Q: What does DFT-r2SCAN give for NbBa2SbO6 [Pmmn]?
A: The Ba 5p orbital occupancy per atom is 5.9, the occupied Ba 5p band center relative to the valence band maximum is -12.46 eV, the Nb 4d orbital occupancy per atom is 2.6, the occupied Nb 4d band center relative to the valence band maximum is -4.67 eV, the Sb 5s orbital occupancy per atom is 1.5 and the occupied Sb 5s band center relative to the valence band maximum is -6.44 eV.

Task: estimate the r2SCAN+U result for MoFeLiO4Cl [P2_1/m].
Answer: electron effective mass along the b axis 2.4 m0 and c-axis electron effective mass 2.5 m0

Q: What does r2SCAN+rVV10 give for Ga2RaGeSe6 [P1]?
A: The mean Bader charge on radium atoms is 1.57 e, the mean Bader charge on gallium atoms is 1.06 e, the mean Bader charge on germanium atoms is 1.02 e and the mean Bader charge on selenium atoms is -0.78 e.

Q: What does DFT-r2SCAN give for Ni4Ca2Ge3P [P4mm]?
A: The mean Bader basin volume V_Bader of Ca is 12.9 Å³, the mean Bader basin volume V_Bader of Ni is 13.9 Å³, the mean Bader basin volume V_Bader of Ge is 19.2 Å³ and the mean Bader basin volume V_Bader of P is 19.0 Å³.